Computed values

At the HISS level, V_O defect in the interface region of a-Al₂O₃ on a-SiO₂ (site in the amorphous SiO₂ film, 1.4 Å off interface 2, bonds to 1 aluminum and 1 silicon) (remark: one site in one model; not converged with the cell's size; the same calculation in HSE06 missed its lab check) shows a (+2/0) charge transition level above the VBM of amorphous Al₂O₃ of 3.72 eV.